1. monoclinic HfZrS4 (space group P21/m): PBE lowest optical phonon at the zone centre (negative if imaginary) 58.27 cm⁻¹
2. rhombohedral BaPbOS (space group R3m): PBE lowest optical phonon at the zone centre (negative if imaginary) 33.11 cm⁻¹, mean electronic relative permittivity 6.972, long-wavelength refractive index (mean over directions) 2.640
3. tetragonal AgS4Cl (space group I41/amd): PET-OMat-S (machine-learned potential) lowest optical phonon at the zone centre (negative if imaginary) -162.8 cm⁻¹
4. MoSSe, freestanding sheet, in-plane strain: +2%, biaxial: Stillinger-Weber (force field) lowest optical phonon at the zone centre (negative if imaginary) 200.9 cm⁻¹